When NiHfGeSi (Pm) (+2.4% (001) biaxial strain) is calculated with PBEsol, the V/N is 15.7 A^3/atom.
When NiZrSi₂ (Pmn2₁) (uniaxial [001] strain of -1.5%) is calculated with PBE, the V/N is 14.4 A^3/atom.